DFT results

At the DFT-r2SCAN level, hexagonal La3 Se7 Zn1 Zr1 (space group P6_3) shows a crystallographic density D_x of 5.81 g/cc, an energy above the convex hull of competing phases of 55 meV atom⁻¹, an atomisation energy per atom of 4.95 eV atom⁻¹ and a total density of states (TDOS) at E_F of 0.28 per eV per atom.
At the DFT-r2SCAN level, the (101) surface plane of tetragonal Ba2 O5 W1 (space group P4mm) (remark: perhaps lowered by a distortion) shows a surface energy per unit area of 0.5 J m-2.
At the ensemble Monte Carlo (on r2SCAN's valleys corrected by HSE06) level, trigonal In1 Li1 P1 (space group P-3m1) shows an electron drift velocity at 100 kV/cm of 1.24 10⁷ cm/s.
At the DFT-r2SCAN level, orthorhombic Be2 Ge1 N4 Si1 (space group C222_1) shows a magnetization M of 0.0 Bohr magnetons per atom.
At the DFT-HSE06 level, trigonal Bi2 K3 S6 Sc1 (space group P-3m1) shows a calculated VBM–CBM gap of 2.4 eV.
According to r2SCAN+rVV10, cubic Bi1 In1 Na2 (space group Fm-3m) has a crystallographic density D_x of 5.71 g/cc, an energy above the convex hull of competing phases of 81 meV atom⁻¹, an atomisation energy per atom of 2.17 eV atom⁻¹ and a total density of states (TDOS) at E_F of 0.02 per eV per atom.
At the DFT-r2SCAN level, the (130) surface plane of monoclinic Ba4 C3 Si4 (space group P2_1) shows a surface energy per unit area of 0.5 J m-2.
At the DD-r2SCANH level, rhombohedral Al1 Co1 O3 (space group R3c) shows a calculated VBM–CBM gap of 3.8 eV.
At the DFT-r2SCAN level, Ag3Cu3Ta2Te8 (space group R3m) shows a bulk modulus B_0 of 26 GPa.
According to r2SCAN+U, cubic Al4 Fe1 Li1 O8 (space group F-43m) has a modulus of rigidity (G) of 102 GPa and an elastic modulus of 260 GPa.
At the PBE0 level, rhombohedral I3 Li6 Ta1 Te4 (space group R3) shows a magnetization M of 0.0 Bohr magnetons per atom.
At the Eliashberg theory (on r2SCAN's linear response, with PBEsol's spin-orbit correction) level, ScPt2Al (space group P63/mmc) (spin-orbit: if heavy) shows a r2SCAN superconducting coherence length in the clean limit, including any spin-orbit correction of 564 nm and a λ⟨ω²⟩ (r2SCAN, with any SOC correction) of 176 meV².